DFT results

AuNiPdSn [P3m1] (-2.4% isotropic strain within the (112̄0) plane) was studied in DFT (PBEsol), where its volume per atom equals 17.5 Å³ per atom.
A two-dimensional (2D) nanosheet of ordered GaTe₀.₅Se₀.₅ was studied in PBEsol+D3(BJ) (remark: doubtful), where its E_vac − E_CBM equals 3.78 eV.
Within DFT (PBEsol), Sc5GaN6 [C2/m] (remark: doubtful: the gap is so narrow that the bands may be inverted) is found to have a harmonic average of the effective mass of holes over crystal directions of 0.452 m_0.
N₃Sc₂Y [I4/mmm] (+2.4% isotropic strain within the (001) plane) was studied in r2SCAN meta-GGA, where its lattice constant a equals 3.380 Å, its unit cell dimension c equals 13.74 Å, its mass density equals 4.671 g/cc, its average nearest-neighbor distance ⟨dNN⟩ equals 2.222 Å, its minimum distance from Y to its nearest neighbors equals 2.372 Å and its longest Y bond length in the first coordination shell equals 2.390 Å.